{"formula": "parkerite-type Rh3Bi2Se2", "xc": "DFT-r2SCAN", "bulk modulus K [GPa]": 54}
{"formula": "Ba5I8Cl2", "sg": "C2/m", "xc": "DFT-PBE", "ΔH_f [eV/atom]": -2.0}